First-principles data

| Compound | System | Functional | Remark | Result |
|---|---|---|---|---|
| H_i in the interfacial region of HfO2 on Ge(001) | 1.2 Å into the Ge from interface 2, the lower (001) face of Ge against HfO2, bonded to 1 O at charge +1, bonded to 1 O at charge -1 | HSE06 hybrid DFT | one site in one model; this method missed its lab check | A_iso(73Ge) of the atom with the highest spin population, q = 0 -274.3 MHz |
| Ge substituting for the Ga of a Ga dangling bond with three N back-bonds near the interface of Si3N4 on the polar faces of GaN | 0.6 Å into the GaN from its (0001) gallium-face interface with Si3N4 (interface 1) | HSE06 hybrid DFT | one site in one model; this method missed its lab check | A_iso(73Ge) of the atom with the highest spin population, q = +1 -348.5 MHz |
| near-interface V_Ge at SiO2/relaxed Si0.25Ge0.75(001) | in the Si0.25Ge0.75, 9.0 Å away from interface 2, site bonded to 3 germanium and 1 silicon atoms | HSE06 hybrid DFT | one site in one model; this method missed its lab check | A_iso(73Ge) of the atom with the highest spin population, q = +1 -142.8 MHz |